Compound; Symmetry; System; Theory; Result
BiCuLa₂S₅; Ima2; -; LDA; computed smallest direct gap 1.438 eV
barium thioaluminate; Cccm; -; GGA-PBEsol; "transverse speed of sound in a polycrystal 2.559 km/s; elastic Debye temperature 290.6 K"
Ge5Si3; Cm; -2% biaxial strain in the (010) plane; LDA; "energy relative to the unstrained cell 10.22 meV/atom; mean in-plane stress, positive in tension -3.846 GPa"
delta-Sb₂Te; -; +1% biaxial strain in the (0001) plane; rev-vdW-DF2; "density of states within about 0.2 eV of the Fermi level 0.063 states/eV per atom; energy relative to the unstrained cell 1.324 meV/atom; mean in-plane stress, positive in tension 0.707 GPa"
YRb₃Cl₆; R-3; -; PET-MAD-S 1.6 (machine-learned potential); formation energy -2.46 eV per atom
NaAlSbH; P63mc; -; GGA-PBEsol; elastic Debye temperature 282.1 K
Ag₂LuYSr₂Se₆; Cm; -; r²SCAN; electron effective mass 0.41 electron masses
Rb3NbO4; I4/mmm; -; r²SCAN; computed smallest direct gap 0.350 eV